Calculated properties

HSE06 on r2SCAN+rVV10 geometries run on Ti-site co-substituted α-PbO2-type TiO2 (1 Mg + 1 W, 8-f.u. cell), stress-free, lowest-energy arrangement identified (remark: the same calculation in r2SCAN+rVV10 missed its lab check; these methods wrongly put other TiO2 phases below rutile; the α-PbO2-type cell's phonons weren't tested) finished: E_rel (rutile reference) = -10.5 meV per formula unit
HSE06 ΔSCF on r2SCAN+rVV10 geometries run on clean (-111)-oriented monoclinic ZrO2 surface, surface Zr atom (bonded to 6 O, and to Cl of the adsorbate; 1.2 Å below the adsorbate-free surface's top heavy atom; one of 4 alike) beside the adsorbed product of the step HfCl4 → HfCl3* + Cl*, surface coverage 0.75 nm⁻² (remark: its lab check passed, but had no case like this; its calibration, in a metal, may not carry over; the product may have lower forms; less sure for a transition metal in a compound) finished: Zr 3d5/2 core-level binding energy (CLBE, from the surface's pre-adsorption vacuum level, aligned to one measured peak) = 186.94 eV
CCSD(T)//ωB97X-D3(BJ) run on gas-phase dissociation SiMe(NC4H8) → Si(NC4H8) + CH3, ligand: pyrrolidino (remark: not checked against measurements) finished: energy required to break the bond at T = 0 K = 3.07 eV
RPBE//r2SCAN+rVV10 run on initially bare W(110), after adsorbing 7.1 O per nm², reaction H2O(g) → O(surface) + H2(g), 0.85 nm² cell (remark: r2SCAN+rVV10 missed its lab check) finished: mean ΔE_rxn from zero up to this coverage = -1.46 eV